Calculated properties

- C diffusion along the coincidence interface of Ru(0001) with two sheets of graphene, matched at 13:16 surface cells, rotated by 13.9°, graphene strained by -1% and -1%: rev-vdW-DF2 (remark: the same calculation in r2SCAN missed its lab check; an idealized interface) energy of the substitutional C above the most stable state of C there 0.34 eV, energy of the interstitial C above the most stable state of C there 0.00 eV